Hf2Ni2Zn3 (C2/m, No. 12), (1 0 0) surface, 8.2 Å film by LDA (remark: doubtful: it includes the strain energy of another functional's geometry) → surface formation energy 2.21 J/m2
TiNiAl2 (P3m1, No. 156), (11-20) surface, 9.8 Å film by PBEsol → surface formation energy 1.52 J/m2
Hägg carbide chi-Fe5C2, (0 0 1) surface, 4.9 Å film by r2SCAN (remark: doubtful) → surface formation energy 2.35 J/m2
RbHg2InTe4 (I222), (010) surface, 4.4 Å film by PBEsol → surface formation energy 0.12 J/m2
CuBiS2 (Fdd2, No. 43), (0 1 0) surface, 9.7 Å film by r2SCAN+D4 (remark: doubtful: the cells may differ in a second way, such as a distortion that only some of them made, so their differences needn't come from the stated change) → surface formation energy 0.29 J/m2
Ca2Pd (P-62m, No. 189), (10-10) surface, 20.5 Å film by r2SCAN → surface formation energy 0.51 J/m2
HfN (P63/mmc, No. 194), (10-10) surface, 10.8 Å film by PBEsol → surface formation energy 2.42 J/m2
CdGeN2 (Pna21, No. 33), (0 1 0) surface, 3.4 Å film by PET-OMat-S (machine-learned potential) → surface formation energy 1.17 J/m2
CuSe2 (P63/mmc, No. 194), (11-20) surface, 9.5 Å film by r2SCAN+rVV10 → surface formation energy 0.54 J/m2
HfCoNiGa (F-43m, No. 216), (1 1 0) surface, 8.5 Å film by HSE06 (remark: doubtful: it includes the strain energy of another functional's geometry) → surface formation energy 2.18 J/m2
GeSiC2 (Ama2), (100) surface, 13.2 Å film by r2SCAN+SOC (remark: doubtful: it includes the strain energy of another functional's geometry) → surface formation energy -0.27 J/m2
Sc2Te3 (C2/c, No. 15), (0 1 0) surface, 18.3 Å film by SevenNet-l3i5 (machine-learned potential) → surface formation energy 0.26 J/m2
Co3Zn (P4/mmm), (110) surface, 5.3 Å film by SOGGA → surface formation energy 2.58 J/m2
Ag5Cu4 (P-3m1, No. 164), (10-10) surface, 9.6 Å film by r2SCAN → surface formation energy 1.02 J/m2
HfMoGe (Pnma, No. 62), (0 0 1) surface, 12.4 Å film by PET-OMat-S (machine-learned potential) → surface formation energy 2.09 J/m2
ScZr4N5 (I4/m), (110) surface, 5.1 Å film by r2SCAN+SOC (remark: doubtful: it includes the strain energy of another functional's geometry) → surface formation energy 2.31 J/m2